Calculated properties

We ran GLLB-SC on S6 Sn2 Zr1 (space group P-3m1) and found that its calculated VBM–CBM gap is 1.91 eV.